formula, space group, case, method, remark, result
pristine NiAl(110), -, "C atom (bonded to 3 H and C; one of 3 alike) of intact adsorbed GaEt3, coverage 1.08 × 10¹⁴ cm⁻²", r2SCAN ΔSCF on r2SCAN+rVV10 geometries, "its lab check passed, but had no case like this; at best metastable, as a reacted form is lower", Fermi-referenced C 1s XPS binding energy calibrated to a single measured peak 284.26 eV
amorphous indium zinc oxide with an atomic In:Zn ratio of 5:1, -, "In atom (bonded to 5 O; 2.97 Å from the defect) at an O vacancy holding two H (charge 0; as two H on metals; the missing O was bonded to 4 In and 1 Zn; nearest metals Zn at 1.7 Å, In at 2.4 Å, In at 2.6 Å, In at 2.7 Å and In at 2.7 Å)", HSE06 on r2SCAN geometries, "such values missed their lab check, which had only other elements; a learned potential made the glass", nuclear quadrupole interaction constant C_Q(¹¹⁵In) -290 MHz
the reaction Ta(NH)Br3* → TaNBr3* + H* on N-terminated ε-TaN(10-11), -, -, harmonic transition-state theory on optB88-vdW//rev-vdW-DF2, the same calculation in rev-vdW-DF2 missed its lab check on barriers, "log₁₀ of the forward rate constant k_f (s⁻¹) at 200 °C 8.2; log₁₀ of the forward rate constant k_f (s⁻¹) at 300 °C 9.1; log₁₀ of the forward rate constant k_f (s⁻¹) at 400 °C 9.7; log₁₀(k_−1/s⁻¹), reverse step, per site with θ = 1 for each reacting adsorbate, T = 300 °C -2.3"
polar Pca2₁ phase of HfO₂ with 3.12 cat.% Ba and compensating vacancies on 1.56% of O sites, -, "film orientation (001), +1% biaxial strain, single quasi-random Hf₃₁BaO₆₃ supercell, lowest unconstrained path located for switching 32 formula units", HSE06 on r2SCAN+rVV10 geometries, not checked against measurements; the path passes a structure below both polar states, polarisation switching barrier 36.2 meV per formula unit
clean TiN(100) versus amorphous SiO₂ with a surface OH density of 4.1 per nm², -, "initial uptake of bis(ethylbenzene)molybdenum after the inhibitor pyridine (100 Pa; a layer with a one-molecule gap in each cell wherever it stays), precursor pressure at the surface 10 Pa", transition-state theory on rev-vdW-DF2//r2SCAN+rVV10 (no better than guessing on published processes), "this method missed its lab check on sticking probabilities; first steps on ideal surfaces, not a film's selectivity; one patch of a glass that a learned potential made; the limits are for a further step that takes 1 s or no time; the slab has a lower form; this approach missed its lab check on selectivity; uptake on SiO2 is rough; uptake on TiN(100) is rough", "lower-bound log₁₀ uptake-rate ratio, TiN(100)/SiO₂, at 150 °C -17.0; lower-bound log₁₀ uptake-rate ratio, TiN(100)/SiO₂, at 250 °C -13.8; lower-bound log₁₀ uptake-rate ratio, TiN(100)/SiO₂, at 350 °C -11.5; upper end of the estimated range of log10 of the TiN(100)-to-SiO₂ uptake rate ratio at 150 °C -14.7; upper end of the estimated range of log10 of the TiN(100)-to-SiO₂ uptake rate ratio at 250 °C -9.2; upper end of the estimated range of log10 of the TiN(100)-to-SiO₂ uptake rate ratio at 350 °C -5.5"
amorphous HfO2 with 6.7 OH per nm², -, "hexanethiol adsorbed, 1.19 nm² cell", transition-state theory on rev-vdW-DF2//r2SCAN+rVV10, not checked against measurements; one patch of a glass that a learned potential made, "Arrhenius E_des for intact molecular desorption at 250 °C 0.97 eV; 150 °C rate constant for desorption as the intact molecule, as log10(k/s⁻¹) 6.6; 250 °C rate constant for desorption as the intact molecule, as log10(k/s⁻¹) 8.8; 350 °C rate constant for desorption as the intact molecule, as log10(k/s⁻¹) 10.3; 450 °C rate constant for desorption as the intact molecule, as log10(k/s⁻¹) 11.3"
iridium oxide, No. 136, "rutile-type structure, in tension along [100], other stresses relaxed", r²SCAN, "this method missed its lab check; run without spin, though a magnetic state lies lower at the highest stress", "theoretical tensile strength, taken at the first true-stress peak 54.3 GPa; ratio of theoretical strength to Young's modulus (σ_th/E) 0.525"
"CH₃CH₂CH* on ScSi(010) (Sc/Si termination, cell with c < a < b)", -, -, r2SCAN+rVV10//rev-vdW-DF2, the same calculation in rev-vdW-DF2 missed its lab check, energy of formation from CH₄(g) and H₂(g) 2.62 eV
"octafluorocyclobutane adsorbed on bare Si0.5Ge0.5(100), with buckled dimers (p(2×2))", -, molecularly adsorbed at 0.82 per nm², r2SCAN+rVV10, one random arrangement of the alloy, net charge of the adsorbed species by Bader partitioning -0.08 e; adsorption-induced vacuum level shift -0.10 eV
Pca2₁ HfO₂ with 3.12% Si on the cation sites, -, "zero external stress, one Hf₃₁SiO₆₄ SQS supercell, one domain, index 1 for the long axis and 3 for the polar axis, pointing along P relative to fluorite", r2SCAN+rVV10, -, "clamped-ion piezoelectric stress constant e33 0.59 C/m²; e33 − e33^(0), with e33^(0) the clamped-ion term -2.10 C/m²; C33 at fixed internal atomic coordinates 461 GPa"
alpha-quartz SiO2, P3221, "interstitial Ir, net spin 0 μB at charge -1 and 1 μB at charge -2, in a metastable form at charge -1", r²SCAN, such values missed their lab check, photoluminescence linewidth at 0 K for recombination of a valence-band hole with the defect in charge state -2 0.56 eV
InGaZnO4 (R3m) with Ge on 25% of the In sites (3.1×10²¹ cm⁻³), -, "crystal with Ga and Zn in separate layers, periodic array of neutral dopants, at the undoped r2SCAN lattice, no spin-orbit coupling", LAK on r2SCAN geometries, the same calculation in HSE06 missed its lab check, Burstein–Moss shift of the undoped host at the same electron concentration in the rigid-band approximation 1.960 eV; optical effective mass for the same electron doping modeled by a rigid Fermi-level shift in the undoped host 0.646 m_0; unscreened plasma energy of the undoped host in the rigid-band approximation at the same electron concentration 2.56 eV